{"compound": "Rh3Pt", "space_group": "P6_3/mmc", "system": "(0001) slab, thickness t = 6.6 Å", "method": "PET-OMat-S (machine-learned potential)", "specific surface energy [J m-2]": 1.83}
{"compound": "RbCl2", "space_group": "I4/mmm", "system": "(100) slab, thickness t = 11.2 Å", "method": "r²SCAN+SOC", "remark": "doubtful: it includes the strain energy of another functional's geometry", "specific surface energy [J m-2]": 0.26}
{"compound": "W4Mo4Cr", "space_group": "Fmmm", "system": "(010) slab, thickness t = 18.7 Å", "method": "DFT-PBEsol", "specific surface energy [J m-2]": 3.57}
{"compound": "β-bismuth ferrite", "system": "(100) slab, thickness t = 11.1 Å", "method": "MACE-MPA-0 (machine-learned potential)", "remark": "not the ground state", "specific surface energy [J m-2]": 0.66}
{"compound": "AlBNP", "space_group": "P3m1", "system": "(11-20) slab, thickness t = 9.5 Å", "method": "DFT-PBEsol", "specific surface energy [J m-2]": 1.42}
{"compound": "ScFe6Ge4", "space_group": "R-3m", "system": "(0001) surface, 6.5 Å film", "method": "vdW-DF2", "remark": "not the ground state; doubtful: it includes the strain energy of another functional's geometry", "specific surface energy [J m-2]": 1.01}
{"compound": "W4Mo3", "space_group": "R3m", "system": "(11-20) slab, thickness t = 11.1 Å", "method": "DFT-HSE06", "remark": "doubtful: it includes the strain energy of another functional's geometry", "specific surface energy [J m-2]": 3.57}
{"compound": "Ti2CrCN2", "space_group": "Immm", "system": "(010) surface, 8.3 Å film", "method": "r²SCAN+rVV10", "remark": "doubtful: it includes the strain energy of another functional's geometry", "specific surface energy [J m-2]": 1.86}
{"compound": "Sr2ZnWO6", "space_group": "I4/m", "system": "(100) surface, 11.1 Å film", "method": "r²SCAN+D3(BJ)-ATM", "specific surface energy [J m-2]": 1.38}
{"compound": "MgRuO4", "space_group": "P2/c", "system": "(001) slab, thickness t = 5.0 Å", "method": "BEEF-vdW", "remark": "doubtful: it includes the strain energy of another functional's geometry", "specific surface energy [J m-2]": 0.86}
{"compound": "KAuSe", "space_group": "Cmcm", "system": "(010) slab, thickness t = 12.2 Å", "method": "DFT-HSE06", "specific surface energy [J m-2]": 0.16}
{"compound": "NdRhSi3", "space_group": "I4mm", "system": "(100) surface, 4.2 Å film", "method": "PBEsol+SOC", "specific surface energy [J m-2]": 1.47}
{"compound": "VCrFe", "space_group": "P4/nmm", "system": "(100) surface, 5.7 Å film", "method": "DFT-PBEsol", "remark": "doubtful", "specific surface energy [J m-2]": 3.48}
{"compound": "Hf3N2", "space_group": "R-3c", "system": "(10-11) slab, thickness t = 6.8 Å", "method": "SevenNet-l3i5 (machine-learned potential)", "specific surface energy [J m-2]": 1.38}
{"compound": "TiMo6", "space_group": "Fmmm", "system": "(100) slab, thickness t = 6.3 Å", "method": "EAM (force field)", "specific surface energy [J m-2]": 2.34}
{"compound": "LaZnSi", "space_group": "I-4m2", "system": "(100) slab, thickness t = 4.2 Å", "method": "DFT (LDA)", "remark": "doubtful: it includes the strain energy of another functional's geometry", "specific surface energy [J m-2]": 1.31}